Q: What does r²SCAN give for Cu substituting for Zn in PbSn2ZnS4 (P1) (1 in 4)?
A: The unit cell dimension a is 3.957 Å, the unit-cell edge length b is 6.830 Å, the length of lattice vector c is 7.946 Å, the avg. dopant–NN distance (4 neighbors) is 2.331 Å and the per-atom volume change ΔV/V0 is -1.825 %.

Q: What does r²SCAN give for Sb substituting for Te in Ag5PO4Te (P4/nmm) (1 in 4)?
A: The unit cell dimension a is 6.931 Å, the length of lattice vector c is 7.447 Å, the avg. dopant–NN distance (4 neighbors) is 2.699 Å and the per-atom volume change ΔV/V0 is -0.786 %.

Task: estimate the r²SCAN result for In on the Hg site (In(Hg)) in monoclinic Cu2HgSiSTe3 (Cm) (1 in 4).
Answer: unit cell dimension a 8.597 Å, unit-cell edge length b 8.529 Å, length of lattice vector c 7.018 Å, avg. dopant–NN distance (4 neighbors) 2.866 Å and per-atom volume change ΔV/V0 0.786 %

Task: estimate the r²SCAN+D3(BJ) result for C on the N site (C(N)) (site 2 of 8) in monoclinic Ga3AlB4N8 (Pm) (6.25% C).
Answer: unit cell dimension a 4.440 Å, unit-cell edge length b 2.678 Å, length of lattice vector c 11.68 Å, avg. dopant–NN distance (3 neighbors) 1.937 Å and per-atom volume change ΔV/V0 -0.042 %

Task: estimate the r²SCAN result for tetragonal Mg2ScZn (P4mm).
Answer: unit cell dimension a 3.179 Å and length of lattice vector c 8.069 Å

Task: estimate the r²SCAN result for Pb substituting for In in MgLaZn2In (I-4m2) (1 in 5).
Answer: unit cell dimension a 4.425 Å, length of lattice vector c 11.54 Å, avg. dopant–NN distance (4 neighbors) 2.829 Å and per-atom volume change ΔV/V0 0.471 %

Task: estimate the r²SCAN result for Zr substituting for Nb in NbS (P3m1) (1 in 18).
Answer: unit cell dimension a 3.309 Å, length of lattice vector c 3.321 Å, avg. dopant–NN distance (6 neighbors) 2.560 Å and per-atom volume change ΔV/V0 0.770 %

Task: estimate the r²SCAN result for Ti on the W site (Ti(W)) (site 1 of 2) in hexagonal ordered W0.8Mo0.2C (P-6m2) (1 in 16).
Answer: unit cell dimension a 2.914 Å, length of lattice vector c 14.14 Å, avg. dopant–NN distance (6 neighbors) 2.222 Å and per-atom volume change ΔV/V0 0.036 %

Task: estimate the r²SCAN result for trigonal ordered Hf0.75Ti0.25P (P3m1).
Answer: unit cell dimension a 3.630 Å, length of lattice vector c 12.18 Å, crystal density 8.453 g cm⁻³, average nearest-neighbor distance 2.550 Å and closest atom–atom distance 2.453 Å

Task: estimate the r²SCAN+rVV10 result for Co on the Zr site (Co(Zr)) in monoclinic ZrS3 (P2_1/m) (1 in 8).
Answer: unit cell dimension a 5.102 Å, unit-cell edge length b 3.642 Å, length of lattice vector c 9.037 Å, avg. dopant–NN distance (8 neighbors) 2.652 Å and per-atom volume change ΔV/V0 -0.453 %

Q: What does r²SCAN give for orthorhombic Nb4Cu3 (Cmmm)?
A: The unit cell dimension a is 4.947 Å, the unit-cell edge length b is 8.561 Å and the length of lattice vector c is 5.024 Å.

Task: estimate the r²SCAN result for orthorhombic CaAl2Te4 (Cccm).
Answer: unit cell dimension a 6.756 Å, unit-cell edge length b 11.56 Å and length of lattice vector c 11.56 Å

Q: What does r²SCAN give for Mn on the Mg site (Mn(Mg)) in tetragonal MgSc2Au (P4/mmm) (1 in 8)?
A: The unit cell dimension a is 4.754 Å, the length of lattice vector c is 3.531 Å, the avg. dopant–NN distance (14 neighbors) is 3.094 Å and the per-atom volume change ΔV/V0 is -1.965 %.

Experiment gives TiS2 (hexagonal, P-3m1) a density of 3.22 g/cm³.
Task: estimate the r²SCAN+D3(BJ) result for monoclinic TiS2 (C2/m).
Answer: unit cell dimension a 5.895 Å, unit-cell edge length b 3.403 Å, length of lattice vector c 11.76 Å, crystal density 3.199 g cm⁻³, average nearest-neighbor distance 2.415 Å and β (conventional cell) 99.69 deg

Task: estimate the r²SCAN+D3(BJ) result for trigonal ordered In0.875Ga0.125Se (P3m1).
Answer: unit cell dimension a 3.987 Å and length of lattice vector c 33.60 Å

Task: estimate the r²SCAN result for CaCuW2O8 (P-1).
Answer: unit cell dimension a 4.853 Å, unit-cell edge length b 5.950 Å and length of lattice vector c 6.130 Å